First-principles data

We ran LAK on HfSiTe (P4/nmm) (r2SCAN structure) (remark: without dispersion, so weakly bound layers or chains may lie too far apart) and found that its Fermi velocity averaged over the Fermi surface is 8.18 ×10⁵ m/s.
When Co4SnSb12 (Im-3) (r2SCAN structure) is calculated with r2SCAN+SOC, the Fermi velocity averaged over the Fermi surface is 4.53 ×10⁵ m/s.
When TiCu2P (I4_1/amd) (at the r2SCAN equilibrium geometry) is calculated with PBEsol, the Fermi velocity averaged over the Fermi surface is 3.34 ×10⁵ m/s.
When LaRhIn2 (Cmcm) (r2SCAN structure, axes a < c < b) is calculated with r2SCAN+SOC, the Fermi velocity averaged over the Fermi surface is 5.62 ×10⁵ m/s.
We ran LAK on Y3Zn11 (Immm) (structure optimized with r2SCAN, axes chosen so that c > b > a) and found that its Fermi velocity averaged over the Fermi surface is 5.89 ×10⁵ m/s.
We ran LAK on Bi2Ta3S6 (P63/mcm) (r2SCAN structure) and found that its Fermi velocity averaged over the Fermi surface is 4.62 ×10⁵ m/s.
We ran r2SCAN+SOC on BaRu3Sn6 (Cmcm) (at the r2SCAN equilibrium geometry, lattice constants ordered c < a < b) and found that its Fermi velocity averaged over the Fermi surface is 4.08 ×10⁵ m/s.
We ran LAK on BaSn (Cmcm) (at the r2SCAN equilibrium geometry, lattice constants ordered c < a < b) and found that its Fermi velocity averaged over the Fermi surface is 4.29 ×10⁵ m/s.